formula, symmetry, case, observed, functional, result
BiSb3Se3Te3, Cm, "sheet, 1 layer", -, rev-vdW-DF2, ionization potential 5.38 eV
post-stishovite O2Si, -, "O_i[0], under +0.8% of biaxial strain in the (100) plane, 24-atom cell", undoped O2Si (amorphous): band gap 8.8 eV (photoconductivity threshold taken as the gap), PBEsol, calculated largest spacing between adjacent energy levels near the Fermi level 5.121 eV; calculated gap between the highest occupied and lowest unoccupied levels 5.121 eV
ordered Ta0.5Nb0.5VO5, "P4, tetragonal", "N_O (site 1 of 4), 5% N", -, PBEsol, total spin moment per cell 1 μB; highest spin moment of any atom 0.424 μB
Al2NP, R3m, -, -, HSE06, calculated largest spacing between adjacent energy levels near the Fermi level 0.215 eV; calculated gap between the highest occupied and lowest unoccupied levels 0.215 eV
sillimanite (Al2O5Si), -, "He_i[0], 32-atom cell", -, r2SCAN, maximum host-atom displacement 0.200 Å
CHf4N3, "Pm-3m, cubic", "Va_Hf[0] (next to 6 N), 32-atom cell", -, PBE, average outward breathing displacement of the defect's nearest neighbours 0.085 Å; maximum host-atom displacement 0.085 Å
(010)-oriented ordered Sn0.5Ge0.5O2 surface, "P21/c, monoclinic", 7.0 Å film, -, PBE0@PBE, ionization potential 9.74 eV
(10-10)-oriented wurtzite GaP surface, "P63mc, hexagonal", 10.1 Å film, -, PBE, mean nearest-neighbor separation 2.338 Å; film thickness t from the outermost nuclear positions 8.283 Å; smallest interatomic separation 2.272 Å
CuNiTe2, P-3m1, -, -, PET-OMat-S (machine-learned potential), "elastic modulus C44 19.60 GPa; ν_H 0.380; speed of sound (longitudinal, polycrystalline) 3.756 km s⁻¹; S-wave velocity of the polycrystalline material 1.652 km s⁻¹; Debye temperature derived from elastic moduli 205.9 K"
orthorhombic N2SiZn, "Pna21, orthorhombic", -, -, MACE-MPA-0 (machine-learned potential), E_f -0.84 eV/atom
Co, -, "(111)-oriented film, about 14 Å thick", -, LDA (VWN), total magnetic moment per atom 1.64 μB/atom
KSbSe2, "P2/c, monoclinic", -, -, PBEsol, electron effective mass 0.37 m_e